Ce2Fe3CoP4 (C222); MACE-MPA-0 (machine-learned potential) (remark: doubtful: the cell and its end members may not have kept one structure); alloy formation enthalpy from the I4/mmm parent compounds CeFe2P2 and CeCo2P2: 0.190 meV per atom